DFT results

## isolated neutral Nb–Ag atom pair, putative electronic ground state
scalar-relativistic r2SCAN results
energy of the second-lowest electron configuration found relative to the lowest at r = 0.7 Å: 0.96 eV
energy of the second-lowest electron configuration found relative to the lowest at r = 0.8 Å: 0.70 eV
energy of the second-lowest electron configuration found relative to the lowest at r = 0.9 Å: 0.91 eV
energy of the second-lowest electron configuration found relative to the lowest at r = 1 Å: 0.84 eV
energy of the second-lowest electron configuration found relative to the lowest at r = 1.1 Å: 0.58 eV
energy of the second-lowest electron configuration found relative to the lowest at r = 1.2 Å: 0.29 eV

## isolated neutral C–Kr atom pair, putative electronic ground state
scalar-relativistic r2SCAN results
energy of the second-lowest electron configuration found relative to the lowest at r = 0.4 Å: 0.10 eV
energy of the second-lowest electron configuration found relative to the lowest at r = 0.45 Å: 0.12 eV
energy of the second-lowest electron configuration found relative to the lowest at r = 0.5 Å: 0.02 eV
energy of the second-lowest electron configuration found relative to the lowest at r = 0.6 Å: 0.70 eV
energy of the second-lowest electron configuration found relative to the lowest at r = 0.7 Å: 0.82 eV
energy of the second-lowest electron configuration found relative to the lowest at r = 2.4 Å: 1 eV

## isolated neutral Rh–Hg atom pair, putative electronic ground state
scalar-relativistic r2SCAN results
energy of the second-lowest electron configuration found relative to the lowest at r = 0.4 Å: 0.85 eV
energy of the second-lowest electron configuration found relative to the lowest at r = 0.45 Å: 0.34 eV
energy of the second-lowest electron configuration found relative to the lowest at r = 0.5 Å: 0.86 eV
energy of the second-lowest electron configuration found relative to the lowest at r = 0.9 Å: 0.96 eV
energy of the second-lowest electron configuration found relative to the lowest at r = 1 Å: 0.48 eV
energy of the second-lowest electron configuration found relative to the lowest at r = 1.1 Å: 0.10 eV

## isolated neutral Fe–Hg atom pair, putative electronic ground state
scalar-relativistic r2SCAN results
energy of the second-lowest electron configuration found relative to the lowest at r = 1.8 Å: 0.14 eV
energy of the second-lowest electron configuration found relative to the lowest at r = 2 Å: 0.03 eV
energy of the second-lowest electron configuration found relative to the lowest at r = 2.2 Å: 0.04 eV
energy of the second-lowest electron configuration found relative to the lowest at r = 2.4 Å: 0.06 eV
energy of the second-lowest electron configuration found relative to the lowest at r = 2.6 Å: 0.01 eV

## isolated neutral B–Zn atom pair, putative electronic ground state
scalar-relativistic r2SCAN results
energy of the second-lowest electron configuration found relative to the lowest at r = 0.5 Å: 0.33 eV
energy of the second-lowest electron configuration found relative to the lowest at r = 1.3 Å: 0.85 eV
energy of the second-lowest electron configuration found relative to the lowest at r = 1.4 Å: 0.60 eV
energy of the second-lowest electron configuration found relative to the lowest at r = 1.5 Å: 0.34 eV
energy of the second-lowest electron configuration found relative to the lowest at r = 1.6 Å: 0.09 eV
energy of the second-lowest electron configuration found relative to the lowest at r = 1.8 Å: 0.41 eV

## isolated neutral Ne–Cl atom pair, putative electronic ground state
scalar-relativistic r2SCAN results
energy of the second-lowest electron configuration found relative to the lowest at r = 0.4 Å: 0.02 eV
energy of the second-lowest electron configuration found relative to the lowest at r = 0.45 Å: 0.71 eV
energy of the second-lowest electron configuration found relative to the lowest at r = 2 Å: 0.99 eV
energy of the second-lowest electron configuration found relative to the lowest at r = 2.2 Å: 0.53 eV
energy of the second-lowest electron configuration found relative to the lowest at r = 2.4 Å: 0.28 eV
energy of the second-lowest electron configuration found relative to the lowest at r = 2.6 Å: 0.14 eV

## isolated neutral Fe–Br atom pair, putative electronic ground state
scalar-relativistic r2SCAN results
energy of the second-lowest electron configuration found relative to the lowest at r = 0.3 Å: 0.44 eV
energy of the second-lowest electron configuration found relative to the lowest at r = 0.35 Å: 0.49 eV
energy of the second-lowest electron configuration found relative to the lowest at r = 0.4 Å: 0.05 eV
energy of the second-lowest electron configuration found relative to the lowest at r = 0.45 Å: 0.06 eV
energy of the second-lowest electron configuration found relative to the lowest at r = 0.5 Å: 0.89 eV
energy of the second-lowest electron configuration found relative to the lowest at r = 0.9 Å: 0.35 eV

## isolated neutral O–Ga atom pair, putative electronic ground state
scalar-relativistic r2SCAN results
energy of the second-lowest electron configuration found relative to the lowest at r = 0.7 Å: 0.29 eV
energy of the second-lowest electron configuration found relative to the lowest at r = 0.8 Å: 0.39 eV

## an isolated pair of neutral H and Bi atoms, lowest electronic state found
scalar-relativistic r2SCAN results
energy of the second-lowest electron configuration found relative to the lowest at r = 0.07 Å: 0.20 eV
energy of the second-lowest electron configuration found relative to the lowest at r = 0.1 Å: 0.22 eV
energy of the second-lowest electron configuration found relative to the lowest at r = 0.125 Å: 0.29 eV
energy of the second-lowest electron configuration found relative to the lowest at r = 0.15 Å: 0.35 eV
energy of the second-lowest electron configuration found relative to the lowest at r = 0.2 Å: 0.39 eV
energy of the second-lowest electron configuration found relative to the lowest at r = 0.25 Å: 0.46 eV

## an isolated pair of neutral I and Xe atoms, lowest electronic state found
scalar-relativistic r2SCAN results
energy of the second-lowest electron configuration found relative to the lowest at r = 0.35 Å: 0.41 eV
energy of the second-lowest electron configuration found relative to the lowest at r = 0.6 Å: 0.67 eV
energy of the second-lowest electron configuration found relative to the lowest at r = 0.8 Å: 0.21 eV
energy of the second-lowest electron configuration found relative to the lowest at r = 0.9 Å: 0.57 eV
energy of the second-lowest electron configuration found relative to the lowest at r = 1 Å: 0.55 eV
energy of the second-lowest electron configuration found relative to the lowest at r = 1.1 Å: 0.44 eV

## isolated neutral Zn–Ba atom pair, putative electronic ground state
scalar-relativistic r2SCAN results
energy of the second-lowest electron configuration found relative to the lowest at r = 2.6 Å: 0.08 eV
energy of the second-lowest electron configuration found relative to the lowest at r = 2.8 Å: 0.31 eV
energy of the second-lowest electron configuration found relative to the lowest at r = 3 Å: 0.20 eV
energy of the second-lowest electron configuration found relative to the lowest at r = 3.25 Å: 0.01 eV

## isolated neutral N–Cs atom pair, putative electronic ground state
scalar-relativistic r2SCAN results
energy of the second-lowest electron configuration found relative to the lowest at r = 0.3 Å: 0.93 eV
energy of the second-lowest electron configuration found relative to the lowest at r = 0.6 Å: 0.17 eV
energy of the second-lowest electron configuration found relative to the lowest at r = 0.7 Å: 0.92 eV
energy of the second-lowest electron configuration found relative to the lowest at r = 1.8 Å: 0.58 eV
energy of the second-lowest electron configuration found relative to the lowest at r = 2 Å: 0.51 eV
energy of the second-lowest electron configuration found relative to the lowest at r = 2.2 Å: 0.68 eV

## isolated neutral Li–Tc atom pair, putative electronic ground state
scalar-relativistic r2SCAN results
energy of the second-lowest electron configuration found relative to the lowest at r = 0.35 Å: 0.61 eV
energy of the second-lowest electron configuration found relative to the lowest at r = 0.4 Å: 0.05 eV
energy of the second-lowest electron configuration found relative to the lowest at r = 0.45 Å: 0.40 eV
energy of the second-lowest electron configuration found relative to the lowest at r = 0.5 Å: 0.80 eV
energy of the second-lowest electron configuration found relative to the lowest at r = 0.6 Å: 0.97 eV
energy of the second-lowest electron configuration found relative to the lowest at r = 0.7 Å: 0.95 eV

## an isolated pair of neutral F and Pt atoms, lowest electronic state found
scalar-relativistic r2SCAN results
energy of the second-lowest electron configuration found relative to the lowest at r = 0.3 Å: 0.65 eV
energy of the second-lowest electron configuration found relative to the lowest at r = 0.35 Å: 0.20 eV
energy of the second-lowest electron configuration found relative to the lowest at r = 0.4 Å: 0.19 eV
energy of the second-lowest electron configuration found relative to the lowest at r = 0.45 Å: 0.09 eV
energy of the second-lowest electron configuration found relative to the lowest at r = 1.5 Å: 0.71 eV
energy of the second-lowest electron configuration found relative to the lowest at r = 1.6 Å: 0.41 eV

## an isolated pair of neutral Y and Hf atoms, lowest electronic state found
scalar-relativistic r2SCAN results
energy of the second-lowest electron configuration found relative to the lowest at r = 1.5 Å: 0.31 eV
energy of the second-lowest electron configuration found relative to the lowest at r = 1.6 Å: 0.02 eV
energy of the second-lowest electron configuration found relative to the lowest at r = 1.8 Å: 0.40 eV
energy of the second-lowest electron configuration found relative to the lowest at r = 2 Å: 0.17 eV
energy of the second-lowest electron configuration found relative to the lowest at r = 2.2 Å: 0.27 eV

## isolated neutral Se–Br atom pair, putative electronic ground state
scalar-relativistic r2SCAN results
energy of the second-lowest electron configuration found relative to the lowest at r = 0.3 Å: 0.80 eV
energy of the second-lowest electron configuration found relative to the lowest at r = 0.4 Å: 0.32 eV
energy of the second-lowest electron configuration found relative to the lowest at r = 0.5 Å: 0.50 eV
energy of the second-lowest electron configuration found relative to the lowest at r = 0.6 Å: 0.63 eV
energy of the second-lowest electron configuration found relative to the lowest at r = 0.7 Å: 0.16 eV
energy of the second-lowest electron configuration found relative to the lowest at r = 0.8 Å: 0.95 eV